Simulation summary

compound & symmetry & system & theory & remark & result \\
\hline
gaseous ReCl & - & name: rhenium monochloride & ωB97M-V without VV10//ωB97X-D3(BJ) & a ground state's spin is unsure & permanent electric dipole moment 2.57 D \\
wurtzite-type AlN with lanthanum substituted on 8.33% of the cation sites & - & film orientation (0001), biaxial strain -1%, one Al44La4N48 SQS, switching path: uniform, via layered hexagonal & DFT (LDA) & the same calculation in r2SCAN+rVV10 missed its lab check; real films switch at far lower fields & intrinsic coercive field for forward switching, from the steepest slope of the energy path 40.7 MV/cm; homogeneous-switching coercive field from the path's steepest slope, backward 39.9 MV/cm \\
gaseous Ni(CO)3(OH2) & - & name: aquatricarbonylnickel & binary-encounter-Bethe (BEB) theory on Hartree-Fock orbitals with an ωB97M-V threshold & not checked against measurements; its ionization threshold is unsure; Hartree-Fock's electronic state may differ from DFT's & maximum total electron ionization cross section σ_max 13.2 Å²; electron kinetic energy at the ionisation cross-section peak (E_peak) 108 eV \\
isolated Be⁰–Tl⁰ atom pair & - & lowest-lying state found, measured from the free-atom dissociation limit & scalar-relativistic LDA & not checked against measurements; lacks spin-orbit coupling, which matters here & pair potential V(r) at r = 0.7 Å 194.7 eV; pair potential V(r) at r = 0.8 Å 119.7 eV; pair potential V(r) at r = 0.9 Å 75.09 eV; pair potential V(r) at r = 1 Å 48.25 eV; pair potential V(r) at r = 1.1 Å 31.61 eV; pair potential V(r) at r = 1.2 Å 20.94 eV \\
AlAs & - & O substitutional on As (O_{As}), charge -1, atom: Al with 1 O at 1.98 Å, 3 As at 2.62 to 2.86 Å and 1 Al at 2.75 Å, 2.0 Å from the defect & HSE06 ΔSCF on r2SCAN geometries & such values missed their lab check, which had only other elements & Al 2p binding energy shift with respect to the pristine bulk 0.12 eV \\
gas-phase abstraction MoH2Cp2 + Cl → MoHCp2 + HCl & - & - & r2SCAN-D4//ωB97X-D3(BJ) & the same calculation in ωB97M-V missed its lab check on transition metals' reaction enthalpies & enthalpy change of the reaction at 298 K -147.6 kJ mol⁻¹ \\
Mg5In2 & #72 & relaxed using the r2SCAN functional, c the shortest axis and b the longest & HSE06 + Boltzmann transport with a constant relaxation time & the same calculation in r2SCAN missed its lab check on Hall coefficients for a constant mean free path & ordinary R_H (B ∥ a, B → 0, 295 K) -1.63 ×10⁻¹⁰ m³/C; low-field Hall coefficient R_0 for H ∥ b at T = 295 K -2.06 ×10⁻¹⁰ m³/C; R_H (ordinary, B → 0, B ∥ c, T = 295 K, negative if electron-like) -0.382 ×10⁻¹⁰ m³/C; directionally averaged low-field Hall coefficient R_0 at T = 295 K -1.36 ×10⁻¹⁰ m³/C \\
a free-standing (100) film of 6 cation layers cut from non-polar orthorhombic (Pbcn) HfO2 & - & indexed on a 4.9 × 5.7 × 5.2 Å cell, with 2 H2O taken up on each face per 30 Å² cell & one-shot HSE06 on r2SCAN+rVV10 orbitals and geometries & not checked against measurements; sensitive to the arrangement of H & change in ionization potential relative to the bare film (from the bulk VBM, averaged over both surfaces) -0.57 eV \\
bare platinum(111) & - & MoCl5 adsorbed on a full inhibitor layer of acetic acid (bound by AcOH → C2H3O2* + ½ H2; 7.2 per nm²), less one molecule per cell,, 1.67 nm² supercell & rev-vdW-DF2//r2SCAN+rVV10 & not checked against measurements; the adsorbed precursor is ionized, so this holds only at about one per cell & molecular adsorption energy (negative if bound) -1.26 eV \\
gas-phase EI fragmentation BH3 + e⁻ → [BH2]⁺ + H + 2e⁻ & - & - & ωB97M-V//ωB97X-D3(BJ) & not checked against measurements & thermochemical onset at 0 K 12.68 eV \\
RuH(PF3)4 adsorbate on RuAl(100), Al-terminated & - & - & rev-vdW-DF2 & this method missed its lab check; some starts fell apart, so it may be short-lived & ΔE_form (ref. Ru(s), HF(g), PH3(g), H2(g)) -9.25 eV \\
Pca2₁ HfO2 with 3.12% Si on the cation sites & - & σ = 0, Hf31SiO64 SQS (one configuration), monodomain, direction 1 = longest axis, direction 3 = +P defined from the fluorite structure & DFT (LDA) & not checked against measurements & stress-form piezoelectric constant (e33) -1.56 C m⁻²; stress-form piezoelectric constant (e31) -1.69 C m⁻²; stress-form piezoelectric constant (e32) -1.50 C m⁻²; stress-form piezoelectric constant (e15) -0.31 C m⁻²; stress-form piezoelectric constant (e24) 0.79 C m⁻² \\
ZnSe & - & Ge substitutional on Se (Ge_{Se}), each chemical potential set to the energy per atom of the pure element & DFT-HSE06 & not checked against measurements & E_f(q = -2, E_F = E_VBM) 7.64 eV \\
interstitial Co in amorphous HfSiO4 & - & q = 0, cell-to-cell mean & HSE06 on r2SCAN geometries & not checked against measurements; a learned potential made the glass; charge or spin leaves the guest in some cells; an electronic state is unsure & E_m for migration 10 Å away from the lowest-energy site 1.27 eV \\
the gas-phase dissociation GeHMe⁻ → GeH⁻ + CH3 & - & - & ωB97M-V//ωB97X-D3(BJ) & not checked against measurements & 0 K dissociation energy 2.33 eV \\
gaseous SO2Cl & - & name: chlorodioxosulfur & r2SCAN-D4//ωB97X-D3(BJ) & not checked against measurements & vertical ionization potential 11.05 eV; adiabatic ionization energy (AIE) 10.00 eV; vertical EA 2.89 eV; vertical photodetachment energy of the anion 4.44 eV \\
reaction Rh(hfac)* + H* → Rh* + Hhfac* on Rh(111) & - & Hhfac: hexafluoroacetylacetone (enol), hfac: hexafluoroacetylacetonate & harmonic transition-state theory on RPBE//rev-vdW-DF2 & the saddle is only one stage's, and another may be higher; DFT didn't follow the whole path & log10 of the forward rate coefficient in s⁻¹ per surface site at 200 °C, for unit coverages of the reactants 1.0; log10 of the forward rate coefficient in s⁻¹ per surface site at 300 °C, for unit coverages of the reactants 3.0; log10 of the forward rate coefficient in s⁻¹ per surface site at 400 °C, for unit coverages of the reactants 4.4; lg(k_rev/s⁻¹) at 300 °C, site-normalised, unit coverages 6.7 \\
non-crystalline SiO2 with 4.1 surface OH groups per square nanometer & - & reaction O-H* + HfI4 → O-HfI3* + HI at a full inhibitor layer of butylphosphonic acid (bound by BuPO3H2 + OH* → PC4H10O3* + H2O; 3.4 per nm²), in-plane cell area 1.45 nm², pressure of the gas 10 Pa & transition-state theory on rev-vdW-DF2//r2SCAN+rVV10 & not checked against measurements; an unconfirmed saddle; one patch of a glass that a learned potential made; the slab has a lower form; with estimated vibrations & log10 of the rate constant from the adsorbed state in s⁻¹ at 250 °C -11.5 \\
unsupported 6-cation-layer ZrO2 (-111) slab cleaved from the monoclinic P21/c phase & - & 2 Zr of the outermost cation layer replaced by Y, with 1 O vacancy, per 44 Å² cell, no adsorbates & r2SCAN+rVV10 & not checked against measurements & mean Y ECoN 5.4; average length of the bonds formed by yttrium 2.256 angstrom; average Bader charge on the yttrium atoms 2.24 e; closest Y···Y contact distance 3.51 angstrom; min. V_O–Y spacing 2.15 angstrom; change in bond vectors far from the dopant atoms (mean) 0.01 angstrom \\
amorphous indium-gallium oxide (2:1 In:Ga) & - & O atom (bonded to 3 In and 1 Ga at 1.82 to 2.57 Å), pristine structure from quench run 1 & LAK on r2SCAN geometries & such values missed their lab check; a learned potential made the glass & ¹⁷O QCC (C_Q) 4.15 MHz \\
bare Cu(111) & - & ordered monolayer of the thiol C6HF5S (R-SH → RS* + ½ H2, R = pentafluorophenyl) & r2SCAN+rVV10 on rev-vdW-DF2 geometries & not checked against measurements; without the metal adatoms that real thiolates bind; a small difference, which magnifies errors & ΔE per added molecule (2.60 → 3.04 molecules/nm², ΔE < 0 favorable) -2.0 eV; ΔE per added molecule (3.04 → 3.64 molecules/nm², ΔE < 0 favorable) -1.3 eV \\
H/Si(001)-(2×1) & - & reaction SnCl4(g) + H* → SnCl3* + HCl(g) (exchange with a surface group; the two bonds swap partners) at a surface Ge atom next to Si, 2.36 nm² surface cell & transition-state theory on HSE06-D3(BJ)//r2SCAN+rVV10 & not checked against measurements; a lower path may exist & log10(rate/s⁻¹) per free site from the gas at 1 Torr, 400 °C -3.5; log10(rate/s⁻¹) per free site from the gas at 1 Torr, 600 °C -2.1; log10(rate/s⁻¹) per free site from the gas at 1 Torr, 800 °C -1.2; log10(rate/s⁻¹) per free site from the gas at 1 Torr, 1000 °C -0.6; lg(k/s⁻¹), adsorbed state → TS, at 400 °C 4.0; lg(k/s⁻¹), adsorbed state → TS, at 600 °C 6.1 \\
AlN & #186 & brittle cleavage parallel to the (11-20) crystallographic plane, wurtzite phase, interplanar distance 1.55 Å at the cut, each surface terminated by Al and N & DFT-r2SCAN & - & rigid decohesion energy at an opening of 0.15 Å 0.225 J m⁻²; rigid decohesion energy at an opening of 0.3 Å 0.749 J m⁻²; rigid decohesion energy at an opening of 0.45 Å 1.405 J m⁻²; rigid decohesion energy at an opening of 0.51 Å 1.680 J m⁻²; rigid decohesion energy at an opening of 0.6 Å 2.090 J m⁻²; rigid decohesion energy at an opening of 0.8 Å 2.950 J m⁻² \\
TaN & #187 & WC prototype, relaxed (0001)[1-100] shear at constant hydrostatic pressure P = −2 GPa, stress and strain referenced to the unsheared state at that pressure & RPBE & not checked against measurements & theoretical shear strength at the first true-stress peak 24.1 GPa; engineering shear strain γ_m corresponding to the stress maximum 15.1 % \\
nitrogen vacancy in an O-rich TiN(001)/a-HfO2/TiN(001) stack (5.2 additional O per nm²) & - & within the electrode, d = 4.3 Å from interface 1, site with 6 Ti bonds, 8.6×10¹³ cm^-2 & DFT-HSE06 & one site in one model; includes another atom's leaving its site; includes a wider rearrangement of the stack; not checked against measurements & ΔE_f at the gate-electrode Fermi level, N2 molecules as reference 2.14 eV \\
subsurface interstitial H under the Si-terminated NiSi2(111) surface & - & the most weakly bound atom of an adsorbed layer of 9.8 H atoms/nm² (5 per cell), with the others left on the surface, most stable site 2.58 to 5.16 Å deep & rev-vdW-DF2 & - & height h of H above the top atoms of the bare surface -3.78 angstrom; shortest H–Ni distance 1.60 angstrom; shortest H–Si distance 1.65 angstrom; distance from H to its nearest H neighbor in the adlayer 5.49 angstrom; H Bader charge -0.58 e \\
the gas-phase dissociative electron attachment e⁻ + SiClBrI → SiBrI + Cl⁻ & - & - & CCSD(T)//ωB97X-D3(BJ) & not checked against measurements & thermochemical onset at 0 K -0.68 eV \\
AuAl2 & #225 & Cl in an interstitial position (Cl_{i}), another low-energy configuration, Cl with 2 Al and 2 Au neighbors and 1.67 Å from the closest Al site of the perfect crystal, host Al pushed off-site & DFT-r2SCAN & - & Cl vibrational energy ħω (lowest of three modes, frozen host lattice) 17 meV; second-lowest of the three local vibrational mode energies of Cl (host atoms fixed) 33 meV; vibrational quantum hν of Cl in a rigid host (stiffest of three modes) 37 meV \\
gaseous Ni(PF3)4 & - & name: tetrakis(trifluorophosphine)nickel & B2GP-PLYP-D3(BJ)//ωB97X-D3(BJ) & not checked against measurements; the double hybrid and the other functionals disagree & vertical ionization potential 11.21 eV; adiabatic ionization energy (AIE) 10.23 eV \\
a-InGaZnO (In:Ga:Zn = 4:1:1) & - & In atom (bonded to 5 O; 2.92 Å from the defect) at an O vacancy holding two H (charge +2; as one H on metal and a hydroxyl; the missing O was bonded to 3 In and 1 Ga; nearest metals In at 2.2 Å, In at 2.2 Å, In at 2.3 Å, Ga at 2.4 Å and In at 3.1 Å) & DFT-r2SCAN & such values missed their lab check, which had only other elements; a learned potential made the glass & QCC C_Q for In-115 -141 MHz; electric-field-gradient (EFG) asymmetry η 0.74 \\
the reaction Si3H8* + Br* → SiH3SiH2SiH2* + HBr* on Si-terminated C54-TiSi2(111) precovered with 8.8 Br per nm² & - & 1.36 nm² cell & rev-vdW-DF2 & not checked against measurements; the surface itself rearranges; the layer rearranges into a lower form than its reference; it may split as it lands; an adsorbed state may be short-lived; the layer rearranges into a higher form than its reference, and a lower one may exist; the layer has a lower arrangement that the search missed; the search may have missed a lower arrangement of the layer; may include a further rebuilding of the surface; the layer is metastable & reaction energy relative to isolated adsorbed species, without coadsorbate interactions 1.02 eV \\
bond-breaking step that turns adsorbed HCHO into adsorbed HCO plus hydrogen adatom on Al/Co-terminated CoAl(110) & - & - & harmonic transition-state theory on optB88-vdW//rev-vdW-DF2 & the same calculation in rev-vdW-DF2 missed its lab check on barriers & log₁₀ of the forward rate constant k_f (s⁻¹) at 200 °C 12.9; log₁₀ of the forward rate constant k_f (s⁻¹) at 300 °C 13.0; log₁₀ of the forward rate constant k_f (s⁻¹) at 400 °C 13.1; lg(k_rev/s⁻¹) at 300 °C, site-normalised, unit coverages 7.6; log₁₀ of the surface reaction probability per collision from the gas phase at 300 °C 0.0 \\